Computed values

## F interstitial in low-density amorphous InGaZnO₄ (5.53 g/cm³), charge: -1, species: fluoride, F neighbors: Ga 1.94 Å, In 2.17 Å
DFT (r2SCAN) results
remark: a learned potential made the glass
highest harmonic wavenumber of the defect's atoms, with the host held: 384 cm-1
Bader charge of that F: -0.79 e

## Cl on O's site in amorphous In-Ga-Zn oxide (In:Ga:Zn = 1:2:1), charge -1, as a chloride ion, with two electrons trapped near it, with Cl bonded to Ga at 2.19 Å, Zn at 2.58 Å, In at 2.99 Å
DFT (r2SCAN) results
remark: a learned potential made the glass; in a larger cell the conduction band may take its electrons; the ion has left its site, so it's more like an interstitial near a neutral vacancy
highest harmonic wavenumber of the defect's atoms, with the host held: 344 cm-1
Bader charge of that Cl: -0.65 e

## one added water molecule (whole or as two hydroxyls) in amorphous In-Ga-Zn oxide (In:Ga:Zn = 5:1:6), charge 0, as two hydroxyls, with O bonded to Zn at 2.06 Å, In at 2.23 Å, In at 2.42 Å, and O bonded to Zn at 1.93 Å, Zn at 1.98 Å, Zn at 2.13 Å
DFT (r2SCAN) results
remark: a learned potential made the glass
highest harmonic wavenumber of the defect's atoms, with the host held: 3242 cm-1
mean Bader charge of that O: -1.31 e

## nitrogen-on-oxygen substitutional defect in amorphous indium-gallium-zinc oxide (In:Ga:Zn molar ratio of 1:4:1), charge -1, as a nitride ion, with N bonded to Ga at 1.97 Å, Ga at 1.99 Å, Zn at 2.01 Å, In at 2.32 Å
DFT (r2SCAN) results
remark: a learned potential made the glass
highest harmonic wavenumber of the defect's atoms, with the host held: 602 cm-1
Bader charge of that N: -1.57 e

## interstitial F in amorphous In-Ga oxide (In:Ga = 2:1), charge -1, as a fluoride ion, with F bonded to Ga at 2.05 Å, In at 2.17 Å, In at 2.59 Å
DFT (r2SCAN) results
remark: a learned potential made the glass
highest harmonic wavenumber of the defect's atoms, with the host held: 404 cm-1
Bader charge of that F: -0.81 e

## chlorine-on-oxygen substitutional defect in amorphous indium-gallium-zinc oxide (In:Ga:Zn molar ratio of 1:1:2), charge -1, as a chloride ion, with two electrons trapped near it, with Cl bonded to Zn at 2.24 Å, Zn at 2.36 Å, In at 2.64 Å
DFT (r2SCAN) results
remark: a learned potential made the glass
highest harmonic wavenumber of the defect's atoms, with the host held: 313 cm-1
Bader charge of that Cl: -0.67 e

## O_i defect in amorphous In-Ga-Zn oxide, cation ratio In:Ga:Zn = 1:3:6, charge -2, as an oxide ion, with O bonded to Zn at 2.00 Å, Zn at 2.09 Å, Zn at 2.10 Å, Zn at 2.12 Å, Zn at 2.24 Å
DFT (r2SCAN) results
remark: a learned potential made the glass
highest harmonic wavenumber of the defect's atoms, with the host held: 470 cm-1
Bader charge of that O: -1.29 e

## F on O's site in amorphous In-Ga-Zn oxide (In:Ga:Zn = 2:1:3), charge +1, as a fluoride ion, with F bonded to In at 2.21 Å, In at 2.27 Å, In at 2.40 Å
DFT (r2SCAN) results
remark: a learned potential made the glass
highest harmonic wavenumber of the defect's atoms, with the host held: 360 cm-1
Bader charge of that F: -0.81 e

## fluorine-on-oxygen substitutional defect in amorphous indium-gallium-zinc oxide (In:Ga:Zn molar ratio of 4:2:3), charge +1, as a fluoride ion, with F bonded to In at 2.10 Å, In at 2.23 Å, Zn at 2.31 Å
DFT (r2SCAN) results
remark: a learned potential made the glass
highest harmonic wavenumber of the defect's atoms, with the host held: 449 cm-1
Bader charge of that F: -0.80 e

## one added water molecule (whole or as two hydroxyls) in amorphous In-Zn oxide (In:Zn = 1:2), charge 0, as two hydroxyls, with O bonded to Zn at 1.95 Å, In at 2.19 Å, Zn at 2.29 Å, and O bonded to Zn at 1.96 Å, Zn at 1.98 Å, Zn at 2.46 Å
DFT (r2SCAN) results
remark: a learned potential made the glass
highest harmonic wavenumber of the defect's atoms, with the host held: 3449 cm-1
mean Bader charge of that O: -1.29 e

## chlorine-on-oxygen substitutional defect in amorphous indium-gallium-zinc oxide (In:Ga:Zn molar ratio of 4:1:1), charge +1, as a chloride ion, with Cl bonded to In at 2.47 Å, In at 2.61 Å, In at 2.65 Å, In at 2.80 Å
DFT (r2SCAN) results
remark: a learned potential made the glass
highest harmonic wavenumber of the defect's atoms, with the host held: 315 cm-1
Bader charge of that Cl: -0.66 e

## F on O's site in amorphous In-Ga-Zn oxide (In:Ga:Zn = 2:1:1), charge +1, as a fluoride ion, with F bonded to Ga at 1.95 Å, Ga at 2.06 Å, Zn at 2.18 Å
DFT (r2SCAN) results
remark: a learned potential made the glass
highest harmonic wavenumber of the defect's atoms, with the host held: 391 cm-1
Bader charge of that F: -0.79 e

## nitrogen-on-oxygen substitutional defect in amorphous indium-gallium-zinc oxide (In:Ga:Zn molar ratio of 10:1:1), charge -1, as a nitride ion, with N bonded to Ga at 1.88 Å, In at 2.16 Å, In at 2.20 Å
DFT (r2SCAN) results
remark: a learned potential made the glass; in a larger cell the conduction band may take its electrons
highest harmonic wavenumber of the defect's atoms, with the host held: 630 cm-1
Bader charge of that N: -1.56 e

## substitutional fluorine impurity (F_O) in an amorphous oxide of In and Ga in the atomic ratio 3:1, charge -1, as a fluoride ion, with two electrons trapped near it, with F bonded to Ga at 1.84 Å, In at 2.43 Å, In at 2.54 Å
DFT (r2SCAN) results
remark: a learned potential made the glass; in a larger cell the conduction band may take its electrons
highest harmonic wavenumber of the defect's atoms, with the host held: 504 cm-1
Bader charge of that F: -0.81 e

## fluorine-on-oxygen substitutional defect in amorphous indium-gallium-zinc oxide (In:Ga:Zn molar ratio of 2:2:1), charge -1, as a fluoride ion, with two electrons trapped near it, with F bonded to Ga at 1.81 Å, In at 2.63 Å
DFT (r2SCAN) results
remark: a learned potential made the glass; in a larger cell the conduction band may take its electrons
highest harmonic wavenumber of the defect's atoms, with the host held: 489 cm-1
Bader charge of that F: -0.81 e

## substitutional chlorine impurity (Cl_O) in an amorphous oxide of In and Ga in the atomic ratio 1:5, charge +1, as a chloride ion, with Cl bonded to Ga at 2.32 Å, Ga at 2.32 Å, In at 2.78 Å
DFT (r2SCAN) results
remark: a learned potential made the glass
highest harmonic wavenumber of the defect's atoms, with the host held: 290 cm-1
Bader charge of that Cl: -0.63 e